{"formula": "ordered InSb₀.₂₅P₀.₇₅", "sg": "Pm3̄m", "xc": "SCAN+rVV10", "density of states within about 0.2 eV of the Fermi level [states/eV per atom]": 0.548}
{"formula": "La2PtCu", "sg": "Amm2", "case": "-2.4% biaxial strain in the (100) plane", "xc": "r2SCAN", "volume [Å³ per atom]": 25}
{"formula": "MgHg₃SeTe₃", "sg": "Pmm2", "xc": "r2SCAN+SOC", "formation energy [eV per atom]": -0.4}
{"formula": "Zn2SnSiAs3P", "sg": "P1", "xc": "r2SCAN", "remark": "without LO-TO splitting", "highest zone-center phonon [cm⁻¹]": 434}